1. Rb2SiH6 [Fm-3m], at the lattice parameters of Cs2SiH6: DD-r2SCANH computed band gap Eg 4.50 eV